Simulation summary

Q: What does DFT (PBE) give for sinoite (disilicon dinitride oxide) (+2% [100] uniaxial strain)?
A: The first-shell O bond distance (max.) is 1.650 Å and the average transverse strain is -0.471 %.

Task: estimate the DFT (PBEsol) result for LiInHf2O6 in R3 (+1% [0001] uniaxial strain).
Answer: average transverse strain -0.176 %

Q: What does PBE+D3(BJ) give for HfReS2Se2 in P3m1 (+3% biaxial strain in the (0001) plane, other dimensions held)?
A: The mean nearest-neighbor separation is 2.538 Å, the minimum first-shell distance around Hf is 2.549 Å and the first-shell Hf bond distance (max.) is 2.676 Å.

Q: What does DFT (PBEsol) give for MgLaLuS4 in I4mm?
A: The crystal density is 5.155 g/cm3, the mean nearest-neighbor separation is 2.482 Å, the lattice parameter a is 4.607 Å, the cell parameter along the c axis is 14.16 Å and the S-site bond length averaged over the 2 nearest neighbours is 2.462 Å.